{"compound": "ZrHfO₄", "space_group": "Pc", "system": "oxygen vacancy complexed with a scandium dopant on a hafnium site, polar orthorhombic phase, alternating Hf/Zr (001) layers, charge state +1, O site coordinated by 2 Hf (2.04–2.13 Å) and 1 Zr (2.17 Å)", "method": "r²SCAN", "remark": "such values missed their lab check", "initial-state O 1s binding-energy shift from the perfect crystal (one atom 3.1 Å from the defect's centre, the lower in value of 2 sorts there) [eV]": 0.14, "initial-state O 1s binding-energy shift from the perfect crystal (one atom 3.1 Å from the defect's centre, the higher in value of 2 sorts there) [eV]": 0.26, "initial-state O 1s binding-energy shift from the perfect crystal (one atom 3.2 Å from the defect's centre) [eV]": 0.19, "initial-state O 1s binding-energy shift from the perfect crystal (one atom 3.3 Å from the defect's centre) [eV]": 0.52, "initial-state O 1s binding-energy shift from the perfect crystal (one atom 3.4 Å from the defect's centre) [eV]": 0.22, "initial-state O 1s binding-energy shift from the perfect crystal (one atom 3.5 Å from the defect's centre) [eV]": 0.15}